Relaxed structures from a DFT study of these cases:
- a C dangling bond (backed by three Si) with Al in place of the C near the interface of SiO2 on the polar faces of 4H-SiC
- a C dangling bond (backed by three Si) near the interface of SiO2 on the polar faces of 4H-SiC

They can include metastable forms and reference structures, such as a clean host or a free molecule. Learned potentials proposed many of the starting structures, and made any amorphous part.

A periodic cell (AlC90H7O63Si120, charge +4), relaxed in HSE06:
281
Lattice="11.0972 0 0 -0.4268 11.089 0 -0.8096 0.6209 25.9901" pbc="T T T"
C 4.029 4.653 0.516
C 4.898 1.663 0.649
C 3.128 7.681 0.615
C 0.966 5.257 0.716
C 6.126 6.904 0.703
C 8.263 9.069 0.717
C 2.253 10.686 0.733
C 10.831 0.169 0.819
C 7.923 1.069 0.764
C 9.995 3.076 0.841
C 7.027 3.927 0.787
C 9.164 6.106 0.834
C 0.163 8.308 0.805
C 5.268 9.857 0.776
Si 2.723 5.894 1.194
Si 3.737 2.973 1.329
Si 5.741 5.178 1.333
Si 6.998 10.346 1.31
Si 6.585 2.223 1.399
Si 7.828 7.356 1.387
Si 4.844 8.125 1.354
Si 1.857 8.866 1.361
Si 9.96 9.501 1.435
Si 4.014 11.08 1.391
Si 1.416 0.767 1.473
Si 0.592 3.559 1.469
Si 8.714 4.38 1.459
Si -0.239 6.588 1.473
Si 9.573 1.403 1.57
C 2.73 5.875 3.121
C 3.59 2.925 3.175
C 5.711 5.143 3.205
C 7.855 7.352 3.247
C 4.854 8.105 3.219
C 1.885 8.85 3.227
C 7.012 10.341 3.202
C 4.007 11.068 3.244
C 1.448 0.714 3.299
C 6.573 2.183 3.253
C 0.607 3.624 3.298
C 8.718 4.387 3.296
C -0.236 6.597 3.303
C 9.983 9.552 3.279
C 9.581 1.416 3.37
Si 4.43 6.377 3.849
Si 6.151 0.454 3.893
Si 3.172 1.2 3.907
Si 8.277 2.665 3.941
Si 5.309 3.426 3.884
Si 2.323 4.171 3.865
Si 10.425 4.879 3.935
Si 7.42 5.632 3.897
Si 1.481 7.108 3.875
Si 9.562 7.828 3.923
Si 6.568 8.598 3.868
Si 3.589 9.335 3.893
Si 0.6 10.049 3.918
Si 8.7 10.772 3.942
Si 0.183 1.923 3.99
C 2.333 4.152 5.745
C 4.44 6.369 5.732
C 6.576 8.59 5.745
C 6.155 0.44 5.762
C 3.172 1.199 5.776
C 0.186 1.921 5.828
C 8.282 2.655 5.793
C 5.298 3.406 5.755
C 10.434 4.872 5.787
C 7.429 5.621 5.762
C 1.485 7.102 5.75
C 9.574 7.831 5.782
C 3.594 9.33 5.766
C 0.61 10.056 5.786
C 8.71 10.776 5.797
Si 1.471 0.691 6.442
Si 9.563 1.415 6.426
Si 6.572 2.158 6.409
Si 3.601 2.918 6.42
Si 0.63 3.655 6.419
Si 8.716 4.386 6.407
Si 5.717 5.14 6.389
Si 2.753 5.873 6.41
Si -0.224 6.605 6.399
Si 7.852 7.353 6.392
Si 4.873 8.092 6.396
Si 1.899 8.823 6.417
Si 9.999 9.554 6.43
Si 7.001 10.299 6.426
Si 4.027 11.048 6.421
C 7.857 7.354 8.248
C 1.475 0.69 8.309
C 9.57 1.409 8.276
C 6.574 2.146 8.271
C 3.608 2.906 8.297
C 0.642 3.649 8.274
C 8.727 4.378 8.263
C 5.72 5.132 8.252
C 2.754 5.863 8.288
C -0.214 6.603 8.257
C 4.881 8.084 8.273
C 1.903 8.818 8.289
C 10.008 9.556 8.295
C 7.008 10.3 8.299
C 4.029 11.041 8.298
Si 9.16 6.136 8.845
Si 7.869 0.936 8.941
Si 10.037 3.124 8.873
Si 6.987 3.877 8.855
Si 4.03 4.629 8.938
Si 1.05 5.367 8.934
Si 6.16 6.851 8.908
Si 3.185 7.586 8.936
Si 0.195 8.321 8.923
Si 8.293 9.065 8.924
Si 5.305 9.802 8.942
Si 2.329 10.541 8.939
Si -0.668 11.285 8.935
Si 4.878 1.671 8.962
Si 1.906 2.421 8.95
C 10.055 3.107 10.722
C 6.985 3.861 10.695
C 9.165 6.135 10.682
C 7.88 0.936 10.837
C 1.91 2.424 10.842
C 4.04 4.624 10.831
C 1.054 5.356 10.829
C 6.168 6.844 10.793
C 3.196 7.582 10.828
C 0.197 8.309 10.802
C 8.3 9.058 10.805
C 5.312 9.798 10.834
C 2.33 10.538 10.815
C -0.666 11.289 10.814
C 4.882 1.664 10.875
Si 8.735 4.368 11.106
Si 1.475 0.688 11.425
Si 5.774 5.106 11.401
Si -0.254 6.574 11.41
Si 7.885 7.312 11.401
Si 1.901 8.812 11.433
Si 10.017 9.555 11.412
Si 7.026 10.29 11.45
Si 9.589 1.439 11.472
Si 6.609 2.177 11.464
Si 3.605 2.915 11.51
Si 0.605 3.635 11.473
Si 2.767 5.858 11.465
Si 4.905 8.073 11.475
Si 4.026 11.011 11.49
C 8.746 4.346 12.826
C 1.485 0.685 13.28
C 5.826 5.088 13.277
C -0.276 6.538 13.303
C 7.909 7.276 13.29
C 1.889 8.803 13.303
C 10.026 9.565 13.277
C 7.034 10.282 13.331
C 9.59 1.461 13.444
C 6.629 2.182 13.391
C 0.571 3.634 13.422
C 2.792 5.867 13.364
C 4.929 8.062 13.41
C 4.031 10.99 13.407
C 3.593 2.929 13.461
Si 7.646 5.445 13.798
Si 9.606 7.818 13.85
Si 8.364 2.889 13.881
Si 10.201 4.802 13.853
Si 4.563 6.305 13.921
Si 1.428 7.078 13.901
Si 0.629 10.049 13.893
Si 8.739 10.781 13.939
Si 6.186 0.427 13.955
Si 3.174 1.157 13.963
Si 0.233 1.88 14.001
Si 5.357 3.418 13.96
Si 2.261 4.2 14.031
Si 6.674 8.53 13.965
Si 3.57 9.225 14.03
C 8.726 4.417 15.139
H 1.266 7.147 15.348
O 9.556 7.941 15.482
O 0.696 10.21 15.541
O 6.117 0.392 15.578
O 2.977 1.043 15.597
O 5.522 3.619 15.598
O 4.799 6.164 15.557
O 7.004 8.562 15.6
O 8.745 10.517 15.575
O 0.438 1.652 15.669
O 2.034 4.471 15.659
O 3.363 8.958 15.657
Si 8.502 9 16.116
Si 1.558 0.543 16.207
H 8.712 4.465 16.223
Si 5.213 4.915 16.502
H 10.451 1.65 17.01
Si 6.256 0.661 17.132
Si 2.451 5.157 17.056
O 2.453 6.761 17.085
Si 3.118 8.24 17.09
O 7.461 1.707 17.386
O 3.919 4.593 17.429
O 4.919 1.363 17.733
O 6.303 5.26 17.652
O 8.768 8.918 17.696
O 4.568 8.135 17.791
O 1.255 11.493 17.82
O 10.076 1.498 17.896
O 6.125 10.347 17.892
O 2.146 9.087 18.078
Si 8.682 2.119 18.315
O 1.568 4.609 18.321
O 8.788 3.736 18.459
Si 5.612 9.001 18.634
O 8.993 6.411 18.687
Si 8.414 7.92 18.893
Si 1.533 10.315 18.906
Si 4.627 2.143 19.106
O 6.814 8.006 19.07
O 3.055 2.516 19.226
Si 5.866 4.997 19.218
O 5.513 3.433 19.393
Si 8.656 5.02 19.412
Si 1.98 3.637 19.521
O 0.119 10.009 19.649
H 4.825 5.877 19.741
O 8.384 1.548 19.834
O 0.578 2.909 19.99
O 4.897 9.495 19.994
O 7.222 5.165 20.11
O 9.133 8.447 20.239
O 2.543 10.66 20.165
O 5.038 1.118 20.286
Si 4.101 10.719 20.637
O 9.707 4.683 20.669
Si -0.922 9.532 20.755
O 2.441 4.444 20.901
Si -0.489 3.453 21.008
Si 8.717 0.947 21.245
O 9.264 10.774 21.344
O 9.914 2.146 21.809
O 0.931 6.369 21.8
O -0.107 8.879 22.008
O 7.425 0.915 22.208
Si 1.714 5.034 22.186
O 4.564 10.646 22.21
O 0.467 3.767 22.459
Si 0.231 7.502 22.744
Si 5.642 11.51 23.036
Al -0.073 2.238 23.238
O 9.947 6.793 23.234
O 2.447 5.209 23.583
O 5.214 1.54 23.816
O 1.269 7.767 23.962
O 8.782 4.5 24.128
O 0.377 0.718 24.182
O 2.629 1.72 24.321
O 4.341 3.761 24.306
O 4.913 6.154 24.262
O 6.658 8.297 24.298
O 3.94 8.448 24.314
O 2.055 10.143 24.27
O 6.239 10.725 24.303
O 9.689 2.156 24.39
O 8.767 10.423 24.38
Si 9.534 5.933 24.516
Si 3.686 5.168 24.65
Si 4.146 2.256 24.752
Si 5.26 7.632 24.832
Si 2.394 8.617 24.757
Si 7.316 9.692 24.869
Si 1.494 11.472 24.908
Si 9.532 11.676 25.031
Si 8.646 3.259 25.166
O -0.15 5.66 25.306
O 7.43 2.149 25.368
O 8.496 6.797 25.388
H 6.241 4.555 25.681
H -0.686 8.869 25.701
H 4.449 10.487 25.673

A periodic cell (AlC90H7O63Si120, charge +3, net moment 1 μB), relaxed in HSE06:
281
Lattice="11.0972 0 0 -0.4268 11.089 0 -0.8096 0.6209 25.9901" pbc="T T T"
C 4.043 4.625 0.515
C 4.897 1.639 0.645
C 3.156 7.648 0.629
C 7.943 1.044 0.726
C 1.001 5.214 0.692
C 6.14 6.862 0.691
C 8.265 9.034 0.698
C 10.837 0.125 0.764
C 10.03 3.029 0.784
C 7.038 3.89 0.766
C 9.184 6.067 0.806
C 0.184 8.276 0.793
C 5.287 9.826 0.781
C 2.293 10.63 0.759
Si 2.759 5.878 1.191
Si 3.704 2.923 1.311
Si 5.766 5.141 1.326
Si 7.019 10.321 1.289
Si 6.596 2.183 1.371
Si 0.626 3.491 1.428
Si 8.746 4.321 1.406
Si -0.226 6.564 1.432
Si 7.845 7.328 1.356
Si 4.87 8.097 1.351
Si 1.876 8.837 1.364
Si 9.971 9.484 1.39
Si 4.024 11.045 1.389
Si 1.401 0.625 1.465
Si 9.605 1.355 1.52
C 2.744 5.841 3.113
C 6.587 2.15 3.235
C 3.6 2.894 3.167
C 5.725 5.109 3.196
C 7.871 7.315 3.224
C 4.873 8.073 3.216
C 1.9 8.813 3.231
C 7.028 10.312 3.19
C 4.027 11.039 3.246
C 1.458 0.676 3.291
C 9.595 1.385 3.337
C 0.626 3.593 3.266
C 8.736 4.353 3.257
C -0.213 6.558 3.269
C 9.996 9.518 3.254
Si 4.448 6.346 3.839
Si 6.168 0.424 3.881
Si 3.183 1.166 3.892
Si 8.293 2.631 3.91
Si 5.32 3.389 3.865
Si 2.335 4.135 3.851
Si 10.44 4.842 3.902
Si 7.44 5.596 3.871
Si 1.494 7.076 3.863
Si 9.578 7.797 3.893
Si 6.589 8.57 3.851
Si 3.604 9.306 3.886
Si 0.606 10.01 3.907
Si 8.717 10.743 3.917
Si 0.191 1.89 3.962
C 5.307 3.377 5.742
C 2.341 4.124 5.734
C 7.44 5.592 5.742
C 4.45 6.341 5.723
C 1.493 7.072 5.74
C 6.589 8.562 5.733
C 6.167 0.414 5.755
C 3.18 1.172 5.766
C 0.195 1.896 5.808
C 8.292 2.629 5.771
C 10.443 4.844 5.763
C 9.585 7.801 5.76
C 3.605 9.303 5.761
C 0.618 10.027 5.779
C 8.721 10.75 5.78
Si 1.477 0.665 6.427
Si 9.571 1.39 6.407
Si 6.583 2.132 6.394
Si 3.61 2.891 6.408
Si 0.637 3.628 6.401
Si 8.725 4.358 6.387
Si 5.727 5.111 6.374
Si 2.761 5.845 6.399
Si -0.216 6.576 6.382
Si 7.863 7.325 6.374
Si 4.884 8.065 6.386
Si 1.907 8.795 6.406
Si 10.006 9.526 6.414
Si 7.012 10.273 6.412
Si 4.036 11.023 6.411
C 8.732 4.356 8.248
C 5.725 5.11 8.241
C -0.211 6.579 8.243
C 7.862 7.331 8.235
C 1.478 0.668 8.297
C 9.574 1.388 8.262
C 6.579 2.125 8.261
C 3.613 2.885 8.287
C 0.645 3.628 8.261
C 2.759 5.84 8.279
C 4.886 8.062 8.265
C 1.907 8.795 8.28
C 10.01 9.532 8.283
C 7.013 10.278 8.288
C 4.034 11.019 8.29
Si 6.991 3.857 8.845
Si 9.163 6.114 8.833
Si 7.872 0.915 8.93
Si 1.909 2.4 8.939
Si 10.04 3.104 8.861
Si 4.034 4.608 8.93
Si 1.053 5.345 8.924
Si 6.165 6.83 8.899
Si 3.19 7.564 8.929
Si 0.198 8.298 8.912
Si 8.296 9.043 8.915
Si 5.309 9.781 8.935
Si 2.332 10.52 8.929
Si -0.666 11.263 8.922
Si 4.882 1.65 8.954
C 10.054 3.091 10.712
C 6.984 3.846 10.687
C 9.164 6.119 10.673
C 7.878 0.92 10.828
C 1.909 2.408 10.833
C 4.04 4.607 10.825
C 1.054 5.34 10.822
C 6.167 6.827 10.786
C 3.195 7.565 10.824
C 0.195 8.292 10.792
C 8.296 9.043 10.799
C 5.31 9.78 10.829
C 2.328 10.521 10.807
C -0.668 11.272 10.802
C 4.881 1.648 10.87
Si 8.733 4.353 11.1
Si 1.472 0.673 11.417
Si 5.773 5.09 11.398
Si -0.256 6.558 11.405
Si 7.884 7.296 11.396
Si 1.898 8.796 11.427
Si 10.015 9.539 11.403
Si 7.021 10.277 11.448
Si 9.588 1.424 11.463
Si 6.607 2.162 11.459
Si 3.602 2.899 11.508
Si 0.604 3.619 11.467
Si 2.766 5.841 11.463
Si 4.903 8.056 11.474
Si 4.023 10.995 11.489
C 8.741 4.335 12.82
C 1.478 0.675 13.27
C 5.82 5.077 13.275
C -0.282 6.527 13.3
C 7.904 7.265 13.287
C 1.881 8.791 13.296
C 10.019 9.554 13.268
C 7.023 10.276 13.332
C 9.584 1.45 13.431
C 6.623 2.174 13.384
C 0.566 3.623 13.415
C 2.787 5.854 13.363
C 4.923 8.049 13.412
C 4.023 10.976 13.407
C 3.585 2.918 13.461
Si 10.196 4.789 13.849
Si 7.641 5.433 13.797
Si 9.6 7.81 13.85
Si 8.358 2.878 13.877
Si 4.558 6.292 13.93
Si 1.423 7.067 13.899
Si 0.621 10.04 13.887
Si 8.733 10.773 13.931
Si 6.174 0.426 13.966
Si 3.165 1.145 13.963
Si 0.224 1.87 13.997
Si 5.351 3.41 13.964
Si 2.25 4.19 14.041
Si 6.668 8.523 13.967
Si 3.558 9.21 14.035
C 8.722 4.403 15.135
H 1.266 7.134 15.348
O 9.546 7.941 15.48
O 0.68 10.208 15.532
O 6.075 0.444 15.586
O 2.959 1.033 15.594
O 5.508 3.616 15.598
O 4.788 6.148 15.564
O 7 8.562 15.598
O 8.742 10.516 15.563
O 0.422 1.65 15.66
O 2.005 4.471 15.665
O 3.327 8.929 15.653
Si 8.498 9.004 16.121
Si 1.535 0.542 16.207
H 8.707 4.446 16.22
Si 5.187 4.9 16.524
Si 6.238 0.749 17.141
H 10.416 1.713 17.106
Si 2.412 5.132 17.085
O 2.438 6.741 17.112
Si 3.076 8.238 17.107
O 7.471 1.78 17.329
O 3.884 4.567 17.432
O 6.279 5.247 17.668
O 8.767 8.953 17.695
O 4.916 1.476 17.757
O 4.531 8.185 17.799
O 1.232 11.502 17.815
O 6.075 10.414 17.88
O 10.048 1.557 17.988
O 2.078 9.086 18.065
O 1.512 4.573 18.337
Si 8.624 2.158 18.381
O 8.766 3.776 18.56
Si 5.582 9.064 18.629
O 8.976 6.49 18.738
Si 8.394 7.998 18.927
Si 1.486 10.322 18.913
O 6.787 8.066 19.042
Si 4.584 2.208 19.156
O 3.007 2.572 19.312
Si 5.882 5.038 19.257
O 5.469 3.495 19.476
Si 8.697 5.09 19.491
Si 1.912 3.68 19.614
H 4.849 5.953 19.738
O 0.075 10.041 19.654
O 8.172 1.481 19.79
O 4.877 9.539 19.996
O 7.231 5.224 20.149
O 2.512 10.656 20.149
O 4.979 1.149 20.304
O 0.575 3.026 20.278
O 9.053 8.599 20.271
Si 4.059 10.747 20.647
O 9.801 4.876 20.694
Si 10.087 9.713 20.783
O 2.467 4.645 20.877
Si 8.646 1.145 21.273
Si -0.57 3.568 21.258
O 9.243 10.985 21.325
O 9.531 2.448 21.771
O 1.112 6.738 21.776
Si 1.684 5.292 22.08
O -0.229 9.052 22.067
O 7.338 0.935 22.225
O 4.492 10.659 22.219
O 0.412 4.235 22.572
Si 0.212 7.698 22.751
Si 5.598 11.503 23.042
O 10.007 6.793 23.182
O 2.31 5.256 23.659
O 5.191 1.534 23.851
O 1.164 7.912 24.049
O 8.822 4.462 24.103
O 4.168 3.708 24.229
O 9.8 2.089 24.345
O 4.986 6.051 24.253
O 3.919 8.246 24.272
O 6.677 8.243 24.297
O 8.689 10.415 24.348
O 6.137 10.642 24.294
O -0.02 11.284 24.324
O 2.571 1.668 24.372
Al 0.874 4.144 24.389
Si 9.504 5.91 24.411
O 2.349 10.169 24.356
Si 4.073 2.201 24.748
Si 3.716 5.151 24.671
Si 5.292 7.561 24.817
Si 2.434 8.619 24.782
Si 7.298 9.689 24.838
Si 1.467 11.378 24.908
Si 9.618 11.647 24.891
Si 8.764 3.115 25.069
O -0.086 5.56 25.196
O 7.444 2.126 25.337
O 8.589 6.795 25.364
H 6.258 4.498 25.662
H -0.644 8.874 25.688
H 4.456 10.462 25.679

A periodic cell (AlC90H7O63Si120, charge +2), relaxed in HSE06:
281
Lattice="11.0972 0 0 -0.4268 11.089 0 -0.8096 0.6209 25.9901" pbc="T T T"
C 4.047 4.622 0.512
C 4.895 1.634 0.64
C 3.15 7.634 0.637
C 7.936 1.038 0.734
C 0.993 5.208 0.688
C 6.142 6.856 0.702
C 8.264 9.024 0.706
C 10.84 0.113 0.767
C 10.035 3.007 0.78
C 7.041 3.881 0.776
C 9.181 6.056 0.81
C 0.183 8.261 0.801
C 5.284 9.817 0.782
C 2.287 10.628 0.766
Si 2.75 5.859 1.188
Si 3.703 2.921 1.295
Si 5.76 5.13 1.322
Si 4.864 8.086 1.348
Si 7.017 10.313 1.286
Si 6.591 2.177 1.375
Si 0.662 3.438 1.391
Si 8.754 4.305 1.403
Si -0.222 6.543 1.437
Si 7.846 7.317 1.363
Si 1.873 8.836 1.362
Si 9.976 9.477 1.39
Si 4.018 11.04 1.382
Si 1.408 0.682 1.466
Si 9.609 1.341 1.515
C 2.744 5.831 3.118
C 6.585 2.143 3.241
C 3.602 2.886 3.164
C 5.726 5.101 3.2
C 7.87 7.308 3.233
C 4.871 8.065 3.219
C 1.899 8.803 3.235
C 7.027 10.304 3.193
C 4.027 11.031 3.246
C 1.457 0.655 3.306
C 9.596 1.375 3.338
C 0.627 3.582 3.253
C 8.738 4.342 3.26
C -0.218 6.549 3.277
C 9.996 9.508 3.259
Si 2.331 4.124 3.842
Si 4.446 6.337 3.835
Si 6.587 8.562 3.848
Si 6.166 0.416 3.878
Si 3.179 1.158 3.887
Si 8.295 2.621 3.905
Si 5.317 3.382 3.862
Si 10.447 4.827 3.893
Si 7.441 5.586 3.867
Si 1.494 7.065 3.859
Si 9.578 7.789 3.893
Si 3.602 9.299 3.881
Si 0.608 10.004 3.907
Si 8.718 10.735 3.913
Si 0.197 1.883 3.955
C 5.307 3.371 5.744
C 2.341 4.116 5.734
C 7.441 5.585 5.744
C 4.45 6.334 5.725
C 1.493 7.064 5.742
C 6.588 8.556 5.735
C 6.167 0.407 5.756
C 3.181 1.165 5.768
C 0.195 1.889 5.809
C 8.293 2.622 5.772
C 10.444 4.836 5.762
C 9.585 7.794 5.765
C 3.604 9.296 5.762
C 0.617 10.017 5.785
C 8.721 10.743 5.782
Si 1.477 0.658 6.421
Si 9.572 1.384 6.402
Si 6.583 2.126 6.39
Si 3.609 2.885 6.403
Si 0.637 3.62 6.396
Si 8.727 4.351 6.381
Si 5.728 5.105 6.37
Si 2.761 5.837 6.393
Si -0.216 6.567 6.377
Si 7.864 7.318 6.37
Si 4.883 8.059 6.381
Si 1.906 8.788 6.404
Si 10.006 9.519 6.412
Si 7.012 10.267 6.408
Si 4.036 11.017 6.406
C 8.733 4.351 8.248
C 5.726 5.106 8.242
C -0.21 6.574 8.243
C 7.862 7.326 8.236
C 1.479 0.663 8.297
C 9.575 1.383 8.262
C 6.58 2.12 8.261
C 3.613 2.88 8.288
C 0.646 3.623 8.261
C 2.76 5.835 8.279
C 4.887 8.057 8.266
C 1.908 8.789 8.282
C 10.01 9.527 8.285
C 7.013 10.273 8.289
C 4.034 11.014 8.29
Si 6.992 3.852 8.841
Si 9.164 6.109 8.83
Si 7.873 0.911 8.926
Si 1.91 2.395 8.936
Si 10.041 3.099 8.857
Si 4.035 4.603 8.926
Si 1.054 5.341 8.92
Si 6.165 6.825 8.896
Si 3.19 7.559 8.925
Si 0.198 8.293 8.909
Si 8.296 9.039 8.912
Si 5.309 9.777 8.931
Si 2.332 10.516 8.926
Si -0.665 11.259 8.918
Si 4.883 1.646 8.95
C 10.055 3.089 10.71
C 6.985 3.844 10.685
C 9.165 6.117 10.672
C 7.879 0.918 10.827
C 1.91 2.405 10.832
C 4.041 4.605 10.824
C 1.054 5.338 10.821
C 6.168 6.825 10.785
C 3.196 7.563 10.823
C 0.196 8.289 10.792
C 8.297 9.04 10.799
C 5.311 9.779 10.828
C 2.33 10.519 10.807
C -0.667 11.269 10.801
C 4.882 1.646 10.869
Si 8.735 4.35 11.096
Si 1.474 0.671 11.415
Si 5.774 5.088 11.394
Si -0.255 6.556 11.403
Si 7.885 7.294 11.394
Si 1.899 8.794 11.425
Si 10.016 9.537 11.401
Si 7.022 10.275 11.446
Si 9.589 1.422 11.459
Si 6.608 2.161 11.456
Si 3.604 2.897 11.505
Si 0.606 3.617 11.464
Si 2.768 5.839 11.459
Si 4.904 8.055 11.471
Si 4.025 10.993 11.487
C 8.743 4.335 12.817
C 1.48 0.674 13.269
C 5.822 5.077 13.271
C -0.281 6.527 13.299
C 7.905 7.265 13.286
C 1.882 8.791 13.295
C 10.021 9.554 13.266
C 7.024 10.277 13.331
C 9.586 1.45 13.428
C 6.625 2.175 13.382
C 0.568 3.622 13.413
C 2.789 5.854 13.36
C 4.924 8.051 13.409
C 4.025 10.977 13.407
C 3.587 2.918 13.461
Si 10.197 4.788 13.847
Si 7.643 5.432 13.794
Si 9.6 7.81 13.849
Si 8.36 2.878 13.875
Si 4.56 6.294 13.925
Si 1.425 7.066 13.897
Si 0.622 10.041 13.887
Si 8.734 10.774 13.928
Si 6.176 0.428 13.968
Si 3.166 1.145 13.962
Si 0.227 1.869 13.995
Si 5.353 3.411 13.963
Si 2.252 4.192 14.039
Si 6.669 8.523 13.965
Si 3.56 9.211 14.035
C 8.723 4.402 15.133
H 1.268 7.134 15.345
O 9.546 7.943 15.479
O 0.68 10.211 15.532
O 6.08 0.455 15.587
O 2.96 1.032 15.593
O 5.513 3.623 15.595
O 4.795 6.155 15.557
O 7 8.565 15.595
O 8.743 10.518 15.559
O 0.427 1.652 15.657
O 2.008 4.479 15.66
O 3.33 8.938 15.653
Si 8.498 9.008 16.12
Si 1.537 0.544 16.212
H 8.707 4.445 16.218
Si 5.193 4.909 16.521
Si 6.239 0.766 17.145
H 10.416 1.738 17.1
Si 2.415 5.141 17.083
O 2.448 6.752 17.102
Si 3.081 8.25 17.11
O 7.471 1.795 17.333
O 3.889 4.577 17.422
O 6.285 5.264 17.658
O 8.767 8.968 17.691
O 4.913 1.489 17.754
O 4.537 8.201 17.799
O 1.236 11.505 17.817
O 6.077 10.428 17.878
O 10.045 1.571 17.977
O 2.084 9.097 18.068
O 1.514 4.588 18.324
Si 8.628 2.181 18.383
O 8.765 3.801 18.538
Si 5.585 9.081 18.634
O 8.98 6.512 18.731
Si 8.398 8.017 18.931
Si 1.493 10.331 18.925
O 6.789 8.081 19.039
Si 4.585 2.228 19.154
O 3.016 2.609 19.31
Si 5.895 5.051 19.251
O 5.49 3.505 19.457
Si 8.712 5.107 19.486
Si 1.917 3.719 19.625
H 4.857 5.961 19.727
O 0.085 10.045 19.663
O 8.184 1.51 19.794
O 4.881 9.557 19.999
O 7.242 5.243 20.14
O 2.524 10.67 20.154
O 4.983 1.168 20.298
O 0.58 3.044 20.257
O 9.047 8.631 20.268
O 9.815 4.897 20.674
Si 4.071 10.768 20.658
Si 10.091 9.731 20.797
O 2.459 4.7 20.858
Si 8.673 1.187 21.28
Si -0.529 3.613 21.272
O 9.262 11.019 21.319
O 9.555 2.489 21.76
O 1.064 6.758 21.751
Si 1.699 5.336 22.101
O -0.25 9.064 22.081
O 7.362 0.96 22.223
O 4.519 10.685 22.222
O 0.439 4.267 22.55
Si 0.18 7.692 22.753
Si 5.629 11.528 23.052
O 9.963 6.806 23.183
O 2.431 5.426 23.569
O 5.234 1.569 23.848
O 1.131 7.915 24.05
O 8.838 4.456 24.114
O 4.124 3.702 24.212
O 2.627 1.587 24.338
O 9.713 2.019 24.308
O 5.041 6.009 24.296
O 3.902 8.184 24.279
O 6.655 8.247 24.294
O 6.166 10.659 24.296
O -0.014 11.284 24.329
Si 9.511 5.919 24.435
O 2.35 10.128 24.37
O 8.711 10.359 24.359
Al 0.816 3.945 24.501
Si 3.694 5.162 24.63
Si 4.079 2.199 24.735
Si 5.294 7.531 24.827
Si 2.418 8.577 24.784
Si 7.301 9.673 24.843
Si 1.478 11.35 24.911
Si 9.616 11.618 24.894
Si 8.759 3.1 25.063
O -0.103 5.664 25.219
O 7.416 2.139 25.353
O 8.534 6.778 25.363
H 6.252 4.489 25.672
H -0.645 8.856 25.697
H 4.452 10.45 25.68
